At the DFT (PBEsol) level, the neutral Li_i defect in ordered Sn0.5Ge0.25Si0.25 (P-6m2, hexagonal) (32-atom cell, from the pure elements) shows an E_f of -0.26 eV.
At the PET-MAD-S 1.6 (machine-learned potential) level, the neutral V_Sb defect in HfZrSbAs (P6_3mc, hexagonal) (32-atom cell, from the pure elements) shows an E_f of 3.54 eV.